Calculated properties

We ran PBEsol on the band of the O-H stretch of weakly hydrogen-bonded OH bonded to Si (the higher in wavenumber of 2 such; 2 modes per cell) at the reacting site before the step O-H* + Ir(EtCp)(cod) → O-Ir(cod)* + EtCpH (cod = 1,5-cyclooctadiene) on (101) surface of α-cristobalite SiO2 with 4.9 Q³ silanols/nm² (slab model with a cell area of 1.6 nm²) (remark: not checked against measurements) and found that its infrared intensity (per cell, field normal to the surface) is 3.4 km/mol.

When the band of the Mo-O stretch of O bonded to C and three Mo (mixed with the skeletal bend at Mo bonded to 10 Mo and O; the lower in wavenumber of 2 such; one mode per cell) at the reacting site before the step OMe* → O* + CH3* (earlier: OMe is adsorbed alone) on clean (110) surface of molybdenum (slab model with a cell area of 1.1 nm²) is calculated with PBEsol (remark: not checked against measurements), the infrared intensity (per cell, field normal to the surface) is 0.1 km/mol.

We ran PBEsol on the band of the antisymmetric N-C stretch of CH3 bonded to N (2 modes per cell) at the reacting site after the step N-H* + SiMe2(NMe2)2 → N-SiMe(NMe2)2* + CH4 on β-Si3N4(0001) covered with NH2 (6.0 nm⁻²) and NH (6.0 nm⁻²) (slab model with a cell area of 1.5 nm²) (remark: not checked against measurements; the product may have lower forms; rough, from few k-points) and found that its infrared intensity (per cell, summed over both in-plane directions) is 130 km/mol.

We ran r2SCAN+rVV10 on the band of the Ga-O stretch of OH bonded to Ga and W (mixed with the antisymmetric W-F stretch of F bonded to W; Ga-F stretch of F bonded to Ga and W; one mode per cell) at the reacting site after the step O-H* + WF6 → O-WF5* + HF on amorphous InGaZnO4 slab bearing 6.9 OH per square nanometer of surface (slab model with a cell area of 1.2 nm²) (remark: not checked against measurements; one small patch, and a learned potential made the glass; the product may have lower forms) and found that its infrared intensity (per cell, field normal to the surface) is 3.1 km/mol.

When the band of the Si-O stretch of OH bonded to Si (mixed with the rock of CH3 bonded to Si; 2 modes per cell) at the reacting site after the step O-H* + SiMe3(NMe2) → O-SiMe3* + HNMe2 on 4H-SiC(0001) slab with one OH adsorbed on every first-layer Si atom (slab model with a cell area of 1.0 nm²) is calculated with r2SCAN+rVV10 (remark: not checked against measurements; an idealized termination; the product may have lower forms), the infrared intensity (per cell, field normal to the surface) is 79 km/mol.

We ran r2SCAN+rVV10 on the band of the Ru-C stretch of CH bonded to two C and Ru (mixed with the antisymmetric Ru-C stretch of C bonded to two C and three Ru; one mode per cell) at the reacting site after the step RuCp2 → C10H9Ru* + H* (RuCp2 dissociates at a C-H bond of a ring) on Ru(0001), with a quarter layer of O in hcp hollows (2×2) (slab model with a cell area of 1.0 nm²) (remark: not checked against measurements; the product may have lower forms) and found that its infrared intensity (per cell, field normal to the surface) is 7.3 km/mol.

When the band of the symmetric B-H stretch of BH2 bonded to Ge (one mode per cell) at the reacting site after the step BH3(g) → BH2* + H* (at two bonded surface atoms (bare Ge and bare Ge)) on otherwise H-terminated Si(110) (slab model with a cell area of 1.3 nm²) is calculated with rev-vdW-DF2 (remark: not checked against measurements; the product may have lower forms), the infrared intensity (per cell, field normal to the surface) is 28 km/mol.

When the band of the symmetric C-H stretch of CH3 bonded to In (2 modes per cell) at the reacting site after the step O-H* + InMe3 → O-InMe2* + CH4 on hydroxylated monoclinic HfO2(-111) slab carrying 2.3 bridging and 2.3 terminal OH groups per square nanometer (slab model with a cell area of 1.3 nm²) is calculated with rev-vdW-DF2 (remark: not checked against measurements; the product may have lower forms), the infrared intensity (per cell, field normal to the surface) is 5.4 km/mol.

We ran PBEsol on the band of the antisymmetric deformation of CH3 bonded to Si (mixed with the umbrella of CH3 bonded to N; antisymmetric deformation of CH3 bonded to N; 5 modes per cell) at the reacting site after the step SiMe2(NMe2)2 → SiMe2(NMe2)* + NMe2* on bare α-Al2O3(0001) (1.4 nm² cell) (remark: not checked against measurements; other bonds also changed, which the equation doesn't show; the product may have lower forms; rough, from few k-points) and found that its infrared intensity (per cell, summed over both in-plane directions) is 24 km/mol.

When the band of the bend of CH bonded to two C and Ir (mixed with the C-C stretch of CH bonded to two C and Ir; the 5th highest in wavenumber of 6 such; 4 modes per cell) at the reacting site after the step RuCp2 → Ru(C5H5)* + C5H5* on (2×2)-O/Ir(111), 0.25 ML in fcc hollow sites (slab model with a cell area of 1.0 nm²) is calculated with rev-vdW-DF2 (remark: not checked against measurements; the product may have lower forms), the infrared intensity (per cell, field normal to the surface) is 0.1 km/mol.

We ran r2SCAN+rVV10 on the band of the Si-O stretch of O bonded to Si and three W (mixed with the symmetric W-O stretch of O bonded to Si and three W; one mode per cell) at the reacting site after the step SiMe3(NMe2) → SiMe3* + NMe2* on W(110) covered by half a monolayer of O in 3-fold hollow sites with (2×1) periodicity (slab model with a cell area of 1.1 nm²) (remark: not checked against measurements; the product may have lower forms) and found that its infrared intensity (per cell, field normal to the surface) is 82 km/mol.

We ran rev-vdW-DF2 on the band of the symmetric Hf-O stretch of O bonded to Hf and two Zr (mixed with the skeletal bend at Zr bonded to seven O; one mode per cell) at the reacting site after the step HfCl3* → HfCl2* + Cl* (earlier: HfCl4 dissociates at its bond to Cl) on bare monoclinic ZrO2 (-111) slab (slab model with a cell area of 1.3 nm²) (remark: not checked against measurements; the product may have lower forms) and found that its infrared intensity (per cell, field normal to the surface) is 89 km/mol.

We ran r2SCAN+rVV10 on the band of the bend of NH bonded to three Al (mixed with the bend of OH bonded to Al and Mo; the 2nd highest in wavenumber of 3 such; 2 modes per cell) at the reacting site after the step O-H* + MoO2Cl2 → O-MoO2Cl* + HCl on AlN(10-10) surface with each top-layer Al capped by one OH and each top-layer N by one H (slab model with a cell area of 0.9 nm²) (remark: not checked against measurements; the product may have lower forms) and found that its infrared intensity (per cell, field normal to the surface) is 230 km/mol.

We ran rev-vdW-DF2 on the band of the rock of CH3 bonded to Si (the highest in wavenumber of 3 such; 3 modes per cell) at the reacting site after the step SiMe3(NMe2) → SiMe3* + NMe2* on pristine GaAs(110) (slab model with a cell area of 1.4 nm²) (remark: not checked against measurements; the product may have lower forms) and found that its infrared intensity (per cell, field normal to the surface) is 44 km/mol.